Calculations on tetragonal molybdenum boride Mo$_{3}$B$_{2}$ (space group P4/mbm, no. 127) with vdW-DF-cx yield a near-Fermi-level density of states (DOS, window half-width ≈ 0.4 eV) of 0.530 states/eV per atom.

With r2SCAN+D3(BJ), we obtain for the point defect Al$_\text{In}$ in cubic intermetallic Nb$_{3}$In (space group Pm$\bar{3}$n, no. 223) (1 in every 8 substituted) a near-Fermi-level density of states (DOS, window half-width ≈ 0.4 eV) of 1.209 states/eV per atom.

With r2SCAN+rVV10, we obtain for the point defect Sn$_\text{i}^{0}$ in hexagonal intermetallic Hf$_{5}$Sn$_{3}$ (space group P6$_{3}$/mcm, no. 193) (supercell size: 32 atoms) a near-Fermi-level density of states (DOS, window half-width ≈ 0.4 eV) of 0.468 states/eV per atom.

Calculations on A15 PtV$_{3}$ with MN12-L yield a near-Fermi-level density of states (DOS, window half-width ≈ 0.4 eV) of 1.027 states/eV per atom.